Calculated properties

compound & space group & system & theory & average DOS within approximately ±0.4 eV of the Fermi level [states/eV per atom] \\
\hline
CdO & Fm-3m & S substituting for O, 1 in 16 & BLYP & 0.207 \\
Y2Rh5P2 & P4/mmm, No. 123 & - & DFT-PBEsol & 0.479 \\
SrRh4P3 & P4/mmm & neutral Sr vacancy, 32-atom cell & r2SCAN+SOC & 0.360 \\
Nb8RhCo2Sb4 & I-42m, No. 121 & - & DFT-r2SCAN & 0.731 \\
Ti10Al3Sb3 & P-62m, No. 189 & neutral Sb_Al, simulation box of 32 atoms & DFT-r2SCAN & 0.792 \\
VWTaC3 & P3m1, No. 156 & - & WC & 0.491 \\
Ti3Al3Si2C4 & P-3m1, No. 164 & neutral Ti_Al (6-fold site), simulation box of 48 atoms & WC & 0.241 \\
YAuIn & P31m & - & TASK & 0.345 \\